DFT results

[r2SCAN] W2LuKO8 (C2/c): electronic permittivity = 4.14, lowest optical vibration at Γ = 62 cm⁻¹, highest vibration at Γ, with the longitudinal shift = 944 cm⁻¹